HSE06 hybrid DFT run on Si2CN4 (silicon carbodiimide nitride) (Aea2), point defect Ba_C (remark: this charge state isn't settled) finished: d_min(Ba–C), q = +4 = 2.83 Å, displacement of Ba from the lattice site in charge state +4 = 2.13 Å, d_min(Ba–N), q = +3 = 2.75 Å, displacement of Ba from the lattice site in charge state +3 = 2.16 Å, d_min(Ba–N), q = +2 = 2.71 Å, displacement of Ba from the lattice site in charge state +2 = 2.38 Å